Computed values

Crystal	Space group	Case	Functional	ΔEf [eV/atom]
HfTiNi3CuGa2	P3m1	m/n superlattice, m = 1, n = 1	GGA-PBEsol	-0.52